Calculated properties

Calculations on an atomically thin sheet of AlN (aluminum nitride) (both in-plane lattice constants changed by -0.8%) with rev-vdW-DF2 yield a lowest optical-branch frequency at the BZ center (negative for an imaginary mode) of 414.1 cm⁻¹.
Calculations on hexagonal CaMg₁₄Nb intermetallic in P6̄m2, hexagonal (biaxial ε∥ = +1.6%, (0001) plane) with r2SCAN+D3(BJ) yield a volume of 23 Å3/atom.